Computed values

barium zirconium niobium oxide Ba₄ZrNb₉O₁₈ in No. 139 / DFT (r2SCAN) / crystallographic density D_x: 6.78 g cm⁻³ / energy above the convex hull of competing phases: -4 meV atom⁻¹ / cohesive energy of the solid: 6.73 eV/atom / DOS(E_F): 0.16 per eV per atom
LiTlTe in P4/nmm / r2SCAN+rVV10 / crystallographic density D_x: 6.64 g cm⁻³ / energy above the convex hull of competing phases: 27 meV atom⁻¹ / cohesive energy of the solid: 2.88 eV/atom
intermetallic Ba₃Ca₄Sn₄ in No. 71 / r2SCAN+rVV10 / crystallographic density D_x: 4.38 g cm⁻³ / energy above the convex hull of competing phases: 10 meV atom⁻¹ / cohesive energy of the solid: 3.49 eV/atom
Ag₄Cu₈AuP₃S₁₆ in No. 1 / DFT (r2SCAN) / crystallographic density D_x: 4.81 g cm⁻³ / energy above the convex hull of competing phases: 57 meV atom⁻¹ / cohesive energy of the solid: 3.47 eV/atom